Task: estimate the harmonic transition-state theory on r2SCAN+rVV10//rev-vdW-DF2 result for the reaction [CH3][N]1[Si]2[N]([CH3])[C]12[CH3]* → cyclo[C(CH3)N(CH3)SiN(CH3)]* on Ir(111) (remark: the same calculation in rev-vdW-DF2 missed its lab check on barriers; an earlier saddle may be higher; further bonds break past the saddle).
Answer: log10 of the forward rate constant in s⁻¹ (200 °C) -1.8, log10 of the forward rate constant in s⁻¹ (300 °C) 0.0, log10 of the forward rate constant in s⁻¹ (400 °C) 1.4 and log10 of the backward rate constant in s⁻¹ (300 °C) 7.2

Q: What does r²SCAN give for an O atom (bonded to 4 In; 3.21 Å from the defect) at interstitial H (charge +1; as a hydroxyl; nearest metals In at 2.6 Å, In at 2.7 Å, In at 2.8 Å, Ga at 2.9 Å and In at 3.5 Å) in amorphous ternary oxide containing indium and gallium in a mole ratio of 3 to 1 (remark: such values missed their lab check; a learned potential made the glass)?
A: The quadrupole coupling C_Q of ¹⁷O is -3.06 MHz and the field-gradient asymmetry η is 0.35.

Q: What does PBEsol ΔSCF on r2SCAN+rVV10 geometries give for an N atom (bonded to H and 2 C, and to Ru of the surface) of intact adsorbed HNMe2 on bare Ru(0001) (coverage 0.99 per nm²) (remark: not checked against measurements)?
A: The core-level N 1s binding-energy shift (relative to N bonded to H and 2 C in gaseous HNMe2, after adding the adsorbate-free surface's work function) is 0.13 eV.

Task: estimate the r2SCAN+rVV10//rev-vdW-DF2 result for *CH3CN + *O → *CH2CN + *OH on W(110) (remark: not checked against measurements).
Answer: reaction energy (each species adsorbed separately) 1.66 eV

Task: estimate the harmonic transition-state theory on optB88-vdW//rev-vdW-DF2 result for the bimolecular surface reaction of RhCl(PF3)2 and Al(CH3)2 adsorbates to Al(CH3)2Cl and Rh(PF3)2 adsorbates on the (211) face of rhodium (remark: the same calculation in rev-vdW-DF2 missed its lab check on barriers; the barrier may be far too high, as the path may not begin at the reactant's lowest pose; only an estimate, as no saddle converged).
Answer: log10 of the backward rate constant in s⁻¹ (300 °C, per site at unit coverages) 4.1

Q: What does r2SCAN+rVV10//rev-vdW-DF2 give for the formation of solid TiSi from gaseous TiBr4 and Si3H8 with release of 2 SiBr2(g) and 4 H2(g) (remark: this method missed its lab check, putting depositions too far uphill)?
A: The electronic reaction energy is 3.26 eV, the reaction free energy with each gas at 1 bar (200 °C) is 0.82 eV, the reaction free energy with each gas at 1 bar (300 °C) is 0.36 eV and the reaction free energy with each gas at 1 bar (400 °C) is -0.10 eV.

Q: What does r2SCAN+rVV10 give for a single Mo adatom on the Cu_0.75Ta_0.25 top layer of Cu(111) (remark: this method missed its lab check on metal adatoms; functionals disagree on its spin; the added element's arrangement is assumed; one such structure, met by chance)?
A: The adsorption energy from the free atom, once it has entered or rearranged the surface is -4.359 eV.

Task: estimate the PBEsol ΔSCF on r2SCAN+rVV10 geometries result for a Si atom (in C2H8NSi; bonded to 2 H and N, and to O of the surface) of the adsorbed product of the step O-SiH(NMe2)2* → O-SiH2(NMe2)* + MeN=CH2 (earlier: SiH(NMe2)3 binds at O-H and loses NMe2 as HNMe2) on low-cristobalite SiO2 (101) facet terminated by single silanols at 4.9/nm² (adsorption density 0.61 nm⁻²) (remark: its lab check passed, but had no case like this; the product may have lower forms).
Answer: core-level Si 2p3/2 binding energy (from the vacuum level of the adsorbate-free surface, calibrated to one measured line) 107.44 eV and core-level Si 2p3/2 binding-energy shift (relative to the substrate's own line) -0.96 eV

Q: What does r2SCAN+rVV10 give for the reaction Si-CH3 + HCl → Si-Cl + CH4 of one molecule with one Si-CH3 bond in organosilicate glass (SiCOH) in porous form (methyl:Si = 2:3, cell formula Si27C18O45H54) (at one 1.84 Å bond picked for a low transition state, with the attacked Si bonded to O at 1.62, O at 1.62, O at 1.63 and C at 1.84 Å, and the leaving C to 3 H and 1 Si at angles of 111°, 111° and 112° to the bond, with the molecule beside it, before it reacts) (remark: the glass is a bond-switching model)?
A: The Bader charge of the attacked Si is 3.15 e, the Bader charge of the leaving C is -0.75 e, the Bader charge of the molecule's Cl is -0.39 e and the Bader charge of the transferred H is 0.37 e.

Task: estimate the PBEsol result for Cu at the Σ13 (431)[-111] symmetric tilt grain boundary in bcc Mo (one solute atom per 1.01 nm²) (remark: only its sign in r2SCAN was checked against measurements).
Answer: Rice-Wang change in the work of separation per solute atom (negative if embrittling) (solute at its most stable site on either fracture surface) -0.58 eV

Q: What does r²SCAN give for a Ga atom (bonded to 4 O; 2.77 Å from the defect) at interstitial H (charge +1; as a hydroxyl; nearest metals Ga at 2.4 Å, In at 2.7 Å, Ga at 2.8 Å, Zn at 2.9 Å and In at 3.5 Å) in amorphous InGaZnO4 of low density (5.53 g/cm³) (remark: not checked against measurements; a learned potential made the glass; without the cell's charged background, about 0.2 eV higher per unit of positive charge; with the core hole its sign may differ)?
A: The initial-state Ga 1s binding-energy shift (relative to its element's mean in the defect-free film) is 0.14 eV and the initial-state Ga 1s binding-energy shift (relative to the same atom without the defect) is 0.10 eV.

Q: What does rev-vdW-DF2 give for the reaction C2H2* → CHC* + H* on Al-terminated θ-CuAl2(001) (remark: not checked against measurements; the surface itself rearranges)?
A: The reaction energy (each species adsorbed separately) is 0.88 eV.

Q: What does r2SCAN-D4//ωB97X-D3(BJ) give for the gas-phase dissociation 4-NCC6H4NH2 → C7H4N (SMILES N#Cc1cc[c]cc1) + NH2 (parent molecule: 4-aminobenzonitrile) (remark: not checked against measurements)?
A: The bond dissociation energy at 0 K is 4.30 eV.

Task: estimate the r2SCAN on r2SCAN+rVV10 geometries result for a surface Si atom (bonded to 3 Si, and to O of the adsorbate; 2.0 Å below the adsorbate-free surface's top heavy atom) beside reacted CO2 (turned into C2H3O2 (with CH3 from the slab, on Si)) on Si(111), with one CH3 on each top Si atom (coverage 0.87 per nm²) (remark: other products may be lower).
Answer: Bader charge of Si (ground state) 0.45 e and Bader charge of Si (with the core hole, counting its charge) -0.43 e

Task: estimate the transition-state theory on HSE06-D3(BJ)//r2SCAN+rVV10 result for the reaction Al (adatom) + In (top layer) → Al (top layer) + In (adatom) (an adatom's exchange into the top layer) on clean (110)-oriented InP surface (slab model with a 1.47 nm² lateral cell) (remark: not checked against measurements).
Answer: log10 of the rate constant of crossing the barrier in s⁻¹ (400 °C) 6.7, log10 of the rate constant of crossing the barrier in s⁻¹ (550 °C) 7.9 and log10 of the rate constant of crossing the barrier in s⁻¹ (700 °C) 8.6

Q: What does PBEsol give for h-BN-like Al0.67Sc0.33N with 16.7% Ga substitution on the cation sublattice, layers constrained to be planar (relaxed lattice parameters and positions (zero stress), one Al24Sc16Ga8N48 SQS, no configurational averaging) (remark: not checked against measurements)?
A: The energy relative to the wurtzite phase is 87.7 meV per formula unit.

Task: estimate the r2SCAN+rVV10 result for CF2 on Ge(100)-(2×1) with each dimer atom capped by a single H (coverage 0.78 per nm², reacted: CHF2 (with H from the surface, on Ge)) (remark: not checked against measurements; other products may be lower).
Answer: reactive adsorption energy from the gas (negative if exothermic) -2.70 eV

Q: What does HSE06 ΔSCF on r2SCAN+rVV10 geometries give for an N atom (in C6H20N4Ta; bonded to 2 H and Ta; accepting an H bond from N) of the adsorbed product of the step N-Ta(NMe2)4* + NH3 → N-Ta(NH2)(NMe2)3* + HNMe2 (earlier: Ta(NMe2)5 binds at N-H and loses NMe2 as HNMe2) on β-Si3N4(0001) with 6.0 NH2 and 6.0 NH per nm² (coverage 0.67 per nm²) (remark: its lab check passed, but had no case like this; the product may have lower forms)?
A: The core-level N 1s binding energy (from the vacuum level of the adsorbate-free surface, calibrated to one measured line) is 401.91 eV and the core-level N 1s binding-energy shift (relative to the substrate's own line) is 1.48 eV.

Q: What does r2SCAN ΔSCF give for Si on Zr's site next to interstitial H in monoclinic ZrO2 in P21/c (charge +1, atom: Zr with 7 O at 2.03 to 2.52 Å, 3.1 Å from the defect) (remark: such values missed their lab check, which had only other elements)?
A: The core-level Zr 3d binding-energy shift (relative to the perfect crystal) is 0.56 eV, the initial-state part of the Zr 3d shift (relative to the perfect crystal) is 0.58 eV and the final-state (screening) part of the Zr 3d shift (relative to the perfect crystal) is -0.02 eV.

Task: estimate the HISS result for an O vacancy near the interface of SiO2 on 4H-SiC(11-20) (4.4 Å into the amorphous SiO2 from interface 1, at a site bonded to 2 Si, Fermi level at the VBM of 4H-SiC, against O2 molecules) (remark: one site in one model; not checked against measurements).
Answer: formation energy (charge 0) 4.93 eV

Q: What does B2GP-PLYP-D3(BJ)//ωB97X-D3(BJ) give for the gas-phase ion-pair dissociation e⁻ + SiFI → SiF⁺ + I⁻ + e⁻ (remark: not checked against measurements)?
A: The thermochemical threshold energy at 0 K is 7.49 eV.

Q: What does HSE06 on r2SCAN geometries give for interstitial H (charge 0; as H on metal; nearest metals Zn at 1.9 Å, Zn at 1.9 Å, Zn at 2.8 Å, Ga at 2.9 Å and Ga at 3.4 Å) in amorphous ternary oxide containing gallium and zinc in a mole ratio of 1 to 2 (remark: not checked against measurements; a learned potential made the glass; the structure isn't a minimum in HSE06; this form is never the stable one in HSE06)?
A: The standard deviation of the whole ESR pattern from In, Ga and H hyperfine splittings is 17.9 mT, the standard deviation of the whole ESR pattern from In, Ga and H hyperfine splittings (without the nucleus that adds most) is 0.7 mT and the participation ratio of the spin (as a share of a cell of about 160 atoms) is 0.032.

Q: What does rev-vdW-DF2 give for an ordered monolayer of the alcohol C4H10O (R-OH → RO* + H*, R = butyl, H* on a surface anion) on bare α-Al2O3(0001) (5.11 molecules per nm², 1 per cell)?
A: The number of gauche bonds in the tails is 0 per cell, the mean number of bonds to the surface is 1 per molecule and the bond length from the molecule's O to the surface's Al is 1.72 Å.

Task: estimate the ωB97M-V//ωB97X-D3(BJ) result for the dissociation of an isolated SeO2Cl molecule into SeO2 and Cl⁻ upon capture of a free electron (remark: not checked against measurements).
Answer: thermochemical threshold energy at 0 K -2.98 eV

Task: estimate the B2GP-PLYP-D3(BJ)//ωB97X-D3(BJ) result for gaseous Nb(NH2)2⁻ (triplet, anion of: diamidoniobium) (remark: the singlet is spin-contaminated, so the true gap is probably about twice this; spin-contaminated).
Answer: electronic energy of the singlet relative to the triplet 0.16 eV

Task: estimate the B2GP-PLYP-D3(BJ)//ωB97X-D3(BJ) result for gaseous SnMeI3 (name: triiodo(methyl)tin) (remark: not checked against measurements; probably a little low, as the bonds to iodine come out too short).
Answer: vertical electron affinity 0.93 eV and anion vertical detachment energy 2.80 eV

Q: What does RPBE//rev-vdW-DF2 give for the surface reaction SiF2I* → SiF2* + I* on the Si-terminated MnP-type RhSi(011) surface (axes b < a < c) (remark: the saddle has no imaginary mode on a rigid slab)?
A: The activation barrier from the adsorbed reactant is 0.01 eV.

Task: estimate the PBEsol result for the Σ29 (423)[11-2] symmetric tilt grain boundary in rock-salt MgO (remark: from thin grains and few k-points, so it can be tenths of an eV off).
Answer: calculated band gap 3.22 eV

Q: What does RPBE ΔSCF on r2SCAN+rVV10 geometries give for an I atom (bonded to 3 Co of the surface; one of 2 alike) of reacted SiH2I2 (split into SiH (on Co), H (on Co) and 2 × I (on Co)) on clean Co(0001) surface (adsorption density 1.19 nm⁻²) (remark: its lab check passed, but had no case like this; other products may be lower)?
A: The core-level I 3d5/2 binding energy (from the Fermi level, calibrated to one measured line) is 619.57 eV.

Task: estimate the PBEsol ΔSCF on r2SCAN+rVV10 geometries result for an O atom (bonded to Mo, and to Hf of the surface) of intact adsorbed MoO2Cl2 on fluorinated m-HfO2(-111) at a coverage of 18.3 F atoms nm⁻² (adsorption density 0.76 nm⁻²) (remark: not checked against measurements; the surface is metastable, as it has a lower form; a bond of the surface opens).
Answer: core-level O 1s binding-energy shift (relative to O bonded to Mo in gaseous MoO2Cl2) -0.27 eV

Q: What does LDA give for P42/nmc HfO2 containing 6.25 cation% Al, 6.25 cation% Sc and compensating vacancies on 3.12% of O sites (relaxed lattice parameters and positions (zero stress), one Hf28Al2Sc2O62 SQS, no configurational averaging) (remark: not checked against measurements; the tetragonal cell is distorted, and is tetragonal only on average)?
A: The calculated band gap (counting any defect levels) is 4.21 eV.

Task: estimate the HSE06 on r2SCAN+rVV10 geometries result for a free-standing (001) film of 6 cation layers cut from tetragonal (P42/nmc) Hf0.5Zr0.5O2 (indexed on a 3.6 × 3.6 × 5.2 Å cell, Hf and Zr in alternate planes, with 2 HCl taken up on each face per 26 Å² cell) (remark: not checked against measurements; sensitive to the arrangement of H; the k-mesh can miss a band edge).
Answer: electron affinity (from the bulk band edge, mean of both faces) 4.03 eV